HfSn2Pt2S10 (P3m1), neutral S vacancy (site 10 of 10), 45-atom cell, from the pure elements / r2SCAN+rVV10 / energy of formation: 4.55 eV
YCuO<sub>3</sub> (Pnma), neutral vacant O site (next to 1 Cu), 40-atom cell, from the pure elements / r2SCAN meta-GGA / energy of formation: 1.82 eV
Sr2SiS4 (Ama2), neutral Si vacancy, 28-atom cell, from the pure elements / r2SCAN+D3(BJ)-ATM / energy of formation: 5.04 eV
In4GaAl3P8 (Pm), neutral In vacancy (site 4 of 4), 32-atom cell, from the pure elements / optB86b-vdW (remark: doubtful: it includes the strain energy of another functional's geometry) / energy of formation: 3.51 eV
MgSnC<sub>2</sub>O<sub>6</sub> (R-3), neutral vacant O site, 40-atom cell, from the pure elements / DFT (PBEsol) / energy of formation: 4.72 eV
ScZr4 (C2/m), neutral H interstitial, 30-atom cell, Sc-rich / DFT-LDA (remark: doubtful: it includes the strain energy of another functional's geometry) / energy of formation: -1.04 eV
CaPb<sub>4</sub>S<sub>5</sub> (I4/m), neutral interstitial H atom, 40-atom cell, from the pure elements / DFT-LDA (remark: doubtful: it includes the strain energy of another functional's geometry) / energy of formation: 0.85 eV
Ti<sub>2</sub>VSi<sub>6</sub> (C222), neutral vacant Ti site, 36-atom cell, from the pure elements / SevenNet-l3i5 (machine-learned potential) / energy of formation: 3.20 eV
InGa5AsSb5 (P2), neutral Ga vacancy (site 1 of 3), 24-atom cell, from the pure elements / r2SCAN+D4 (remark: doubtful: the k-mesh, or the interpolation on it, may be too coarse) / energy of formation: 2.19 eV
La<sub>4</sub>Pt (I4/m), neutral vacant La site, 25-atom cell, Pt-rich / MACE-MPA-0 (machine-learned potential) / energy of formation: 0.24 eV
ordered AlP<sub>0.6</sub>As<sub>0.4</sub> (C2), neutral vacant P site (site 2 of 2), 30-atom cell, from the pure elements / r2SCAN meta-GGA / energy of formation: 4.58 eV
Sc<sub>3</sub>PtZn<sub>3</sub>Si<sub>2</sub> (P31m), neutral interstitial Xe atom, 27-atom cell, from the pure elements / r2SCAN+SOC / energy of formation: 10.52 eV
ordered Sn<sub>0.125</sub>Ge<sub>0.875</sub> (P-4m2), neutral vacant Sn site, 32-atom cell, Ge-rich / rev-vdW-DF2 (remark: doubtful: it includes the strain energy of another functional's geometry) / energy of formation: 1.36 eV
Ca<sub>2</sub>LaTaO<sub>6</sub> (R-3), neutral La antisite on the Ca site, 30-atom cell, from the pure elements / r2SCAN meta-GGA / energy of formation: 0.52 eV
TiNi<sub>2</sub>Si<sub>6</sub> (P-3m1), neutral vacant Ni site, 36-atom cell, from the pure elements / optB88-vdW (remark: doubtful: it includes the strain energy of another functional's geometry) / energy of formation: 1.73 eV
InAu<sub>2</sub>Sb (Pm), neutral In antisite on the Au site (next to 2 Au, 2 In and 4 Sb), 32-atom cell, from the pure elements / r2SCAN meta-GGA / energy of formation: 0.17 eV
Pb2Sn4Se5Te (P3m1), neutral Pb interstitial, 36-atom cell, from the pure elements / DFT (PBEsol) (remark: doubtful: a label or description may not fit the structure that was computed) / energy of formation: 2.21 eV
Ti<sub>3</sub>AsN (Cmcm), neutral N antisite on the As site, 30-atom cell, from the pure elements / PET-OMAD-S (machine-learned potential) / energy of formation: 0.85 eV
InGaAl5P7 (R3m), neutral Al vacancy (site 2 of 5), 42-atom cell, from the pure elements / r2SCAN+D3(BJ)-ATM (remark: doubtful: it includes the strain energy of another functional's geometry) / energy of formation: 3.90 eV
BaAg<sub>2</sub>GaGe (P4/nmm), neutral vacant Ba site, 30-atom cell, from the pure elements / HSE06 hybrid DFT (remark: doubtful: it includes the strain energy of another functional's geometry) / energy of formation: 3.60 eV
MgPb<sub>2</sub>SnTe<sub>4</sub> (P2/m), neutral interstitial Li atom, 32-atom cell, from the pure elements / r2SCAN+SOC (remark: doubtful: it includes the strain energy of another functional's geometry) / energy of formation: -0.41 eV
Al<sub>5</sub>NP<sub>4</sub> (I-4), neutral vacant Al site (next to 4 P), 30-atom cell, from the pure elements / MACE-MPA-0+D3(BJ) (machine-learned potential) / energy of formation: 3.88 eV
Y<sub>2</sub>AuCuSi<sub>2</sub> (P-6m2), neutral vacant Si site (next to 3 Au), 24-atom cell, from the pure elements / DFT (PBEsol) / energy of formation: 2.00 eV
Sr<sub>2</sub>Zn<sub>3</sub>O<sub>5</sub> (Immm), neutral vacant Zn site (4-fold site), 50-atom cell, from the pure elements / SevenNet-l3i5 (machine-learned potential) / energy of formation: 2.48 eV